Simulation summary

Task: estimate the B2GP-PLYP-D3(BJ)//ωB97X-D3(BJ) result for the gas-phase electron-impact dissociative ionization In(CF3) + e⁻ → In⁺ + CF3 + 2e⁻ (remark: not checked against measurements).
Answer: thermochemical threshold energy at 0 K 8.16 eV

Q: What does r²SCAN+rVV10 give for the 5-cation-layer unsupported (110) slab of polar Pmn2_1 HfO2 (indexed on a 3.4 × 5.1 × 3.8 Å cell, with 4 H2O taken up on each face per 47 Å² cell) (remark: not checked against measurements; sensitive to the arrangement of H; the k-mesh can miss a band edge)?
A: The ionisation energy (mean of both faces) is 5.91 eV, the electron affinity (mean of both faces) is 1.48 eV and the theoretical band gap (counting any surface states) is 4.4 eV.

Task: estimate the transition-state theory on r²SCAN+rVV10 result for the reaction Ru(tmm)(CO)3 → Ru(tmm)(CO)2* + CO (Ru(tmm)(CO)3 = tricarbonyl(trimethylenemethane)ruthenium) on amorphous SiO2 bearing 4.1 fluorine atoms per square nanometer (1.45 nm² cell, gas at 10 Pa) (remark: this method missed its lab check on sticking probabilities; a lower path may exist; one patch of a glass that a learned potential made; the slab has a lower form).
Answer: log10 of the net rate per site in s⁻¹, ignoring competing reactions (150 °C) -17.2, log10 of the net rate per site in s⁻¹, ignoring competing reactions (250 °C) -13.9, log10 of the net rate per site in s⁻¹, ignoring competing reactions (350 °C) -11.6 and log10 of the net rate per site in s⁻¹, ignoring competing reactions (450 °C) -9.9

Task: estimate the DD-PBE0 result for an O vacancy in amorphous In-Ga-Zn oxide (In:Ga:Zn = 5:1:6) (162-atom sample no. 2, Fermi level at the conduction band minimum, against ½O2) (remark: a learned potential made the glass; not checked against measurements; corrected for the glass's own relaxation).
Answer: formation energy at the most stable site (charge +2) 2.12 eV

Q: What does transition-state theory on r²SCAN+rVV10 give for the reaction B-C + H2O → B-OH + H-C of one molecule with one B-C bond in amorphous SiBCN with 8% H (modelled as Si28B24N54C8H10) (at one 1.6 Å bond picked as typical, with the attacked B bonded to 2 N and 1 C, and the leaving C to 4 B at angles of 108°, 118° and 119° to the bond) (remark: not checked against measurements; the glass is a bond-switching model; this glass's gap and easiest reactions may be those of defects; no tunnelling or back reaction)?
A: The log10 of the rate constant in s⁻¹ (once the molecule is beside the bond, 400 °C) is 0.8, the log10 of the rate per bond in s⁻¹ (in equilibrium with the gas at 1 bar, 400 °C) is -3.3, the log10 of the rate constant in s⁻¹ (once the molecule is beside the bond, 900 °C) is 5.8 and the log10 of the rate per bond in s⁻¹ (in equilibrium with the gas at 1 bar, 900 °C) is 0.3.

Q: What does scalar-relativistic PBE0 give for the isolated neutral Fe–Ir diatomic system (lowest electronic state found, relative to the separate atoms) (remark: not checked against measurements)?
A: The interaction energy (0.3 Å apart) is 10914.4 eV, the interaction energy (0.35 Å apart) is 7218.2 eV, the interaction energy (0.4 Å apart) is 4880.3 eV, the interaction energy (0.45 Å apart) is 3409.9 eV, the interaction energy (0.5 Å apart) is 2449.2 eV and the interaction energy (0.6 Å apart) is 1319.7 eV.

Task: estimate the rev-vdW-DF2 result for SiO* dissociation to O* + Si* over Si-terminated NiSi2(111) (remark: this method missed its lab check).
Answer: activation barrier from the adsorbed reactant 1.61 eV and energy of the transition state relative to the gas-phase reactant -0.96 eV

Q: What does ωB97M-V//r²SCAN+rVV10 give for the reaction Sn* + F* + SiCl4(g) → SnCl* + SiFCl3(g) at a top Sn atom (originally bonded to 6 F) on SnF4(001) (1.65 nm² cell) (remark: not checked against measurements)?
A: The reaction energy of the ligand's uptake is -0.88 eV.

Q: What does HSE06 on r²SCAN geometries give for an O atom (bonded to 1 In, 1 Ga and 2 Zn; 2.47 Å from the defect) at interstitial H (charge -1; as H on metal; nearest metals Zn at 1.6 Å, Zn at 1.7 Å, In at 3.2 Å, In at 3.4 Å and Zn at 3.4 Å) in reduced-density amorphous InGaZnO4 (ρ = 5.53 g cm⁻³) (remark: such values missed their lab check; a learned potential made the glass; usually not the lowest form at this charge)?
A: The quadrupole coupling C_Q of ¹⁷O is 3.08 MHz.

Task: estimate the LAK + Landauer transport result for the asymmetric 87° grain boundary (1 -1 4)/(-1 1 -1) in L10 TiAl (remark: the same calculation in r2SCAN missed its lab check on pure metals' clean boundaries; a form of nearly equal energy has another resistance; without spin, though a magnetic state lies lower).
Answer: specific resistance 1.78 fΩ m², mean electron reflection probability (incident from the (1 -1 4) grain) 57.1 %, mean electron reflection probability (incident from the (-1 1 -1) grain) 60.9 % and Landauer conductance per area 0.3314 ×10¹⁵ S/m²

Task: estimate the rev-vdW-DF2 on r²SCAN+rVV10 geometries result for the reaction Al-O + H2O → Al-OH + H-O of one molecule with one Al-O bond in Zr2Al2O7 in non-crystalline form (at one 1.82 Å bond picked as typical, with the attacked Al bonded to 5 O, and the leaving O to 1 Al and 2 Zr at angles of 108° and 136° to the bond) (remark: the same calculation in r2SCAN+rVV10 missed its lab check on reaction energies; a learned potential made the glass; other bonds change too; the search is unsure in glasses with a metal; the attacked bond doesn't fully break).
Answer: reaction energy (from the free gas and the empty glass, negative if favourable) 0.94 eV

Q: What does r²SCAN+rVV10 give for a vacuum-separated Hf0.5Zr0.5O2 (100) slab containing 2 cation planes and constructed from the non-centrosymmetric orthorhombic structure (space group Pca2_1) (polar axis c, Hf and Zr in alternate planes, with 2 H2O taken up on each face per 26 Å² cell) (remark: not checked against measurements)?
A: The mean bond length of OH bound to 2 cations (at the polarization's negative face) is 2.21 Å, the mean Bader charge of OH bound to 2 cations (at the polarization's negative face) is -0.70 e, the mean bond length of H2O bound to 1 cation (at the polarization's negative face) is 2.34 Å and the mean Bader charge of H2O bound to 1 cation (at the polarization's negative face) is 0.01 e.